{"formula": "Sn₃CaCs₄Cl₁₂", "sg": "Im-3m", "xc": "r²SCAN+rVV10 shifted to the HSE06 gap", "long-wavelength refractive index": 1.99, "high-frequency dielectric constant ε∞": 3.97, "index of refraction at 589 nm": 2.20, "direct-transition absorption onset at α = 1 × 10⁴ cm⁻¹ [eV]": 2.40, "computed absorption onset energy minus bandgap [eV]": 0.01, "direct-transition absorption onset at α = 10 × 10⁴ cm⁻¹ [eV]": 2.83}